Simulation summary

Task: estimate the r²SCAN result for L12 Cu₃Al.
Answer: density ρ 7.48 g/cm³, energy above the convex hull of competing phases 11 meV per atom, atomisation energy per atom 4.01 eV per atom and DOS(EF) 0.28 per eV per atom

Q: What does r2SCAN+rVV10 give for CaSnGe (#63)?
A: The density ρ is 4.98 g/cm³, the energy above the convex hull of competing phases is 119 meV per atom, the atomisation energy per atom is 3.70 eV per atom and the DOS(EF) is 0.48 per eV per atom.